First-principles data

| Crystal | System | Functional | Remark | Bond dissociation energy D_0 [eV] |
|---|---|---|---|---|
| NO₂ + Cl channel of gas-phase ClNO₂ dissociation | - | B2GP-PLYP-D3(BJ)//ωB97X-D3(BJ) | not checked against measurements | 1.32 |
| SiF₂Cl + Br channel of gas-phase SiF₂ClBr dissociation | - | ωB97M-V//ωB97X-D3(BJ) | not checked against measurements | 4.14 |
| gas-phase dissociation InMe(dmp) → In(dmp) + CH3 | dmp: 3-dimethylaminopropyl | r2SCAN-D4//ωB97X-D3(BJ) | not checked against measurements | 1.21 |
| gas-phase dissociation EtCOOH → C2H5 + HOCO | parent molecule: propionic acid | PBE0-D3(BJ)//ωB97X-D3(BJ) | not checked against measurements | 3.90 |
| gas-phase dissociation Mo(NtBu)H → MoH + NtBu | - | CCSD(T)//ωB97X-D3(BJ) | not checked against measurements; some of this molecule's thresholds have a large triples correction | 4.33 |
| the gas-phase dissociation RhCp(NCMe) → Rh(NCMe) + Cp | NCMe: acetonitrile | PBE0-D3(BJ)//ωB97X-D3(BJ) | not checked against measurements | 3.04 |
| gas-phase dissociation ZnCl(NEtMe) → ZnCl + NEtMe | - | CCSD(T)//ωB97X-D3(BJ) | not checked against measurements | 3.17 |
| NbBr₄ + Br channel of gas-phase NbBr₅ dissociation | - | B2GP-PLYP-D3(BJ)//ωB97X-D3(BJ) | not checked against measurements | 2.39 |